First-principles data

Zn$_2$Ta$_3$NbN$_8$ (No. 166) by DFT-LDA (remark: doubtful: the cell and its end members may not have kept one structure) => alloy formation enthalpy from the Fd-3m parent compounds ZnTa$_2$N$_4$ and ZnNb$_2$N$_4$ 0.575 meV/atom